Computed values

- MgZnC2N4 (P2/m, monoclinic): PET-OMat-S (machine-learned potential) enthalpy of mixing ΔH_mix from the R-3m end members MgCN2 and ZnCN2 0.142 meV/atom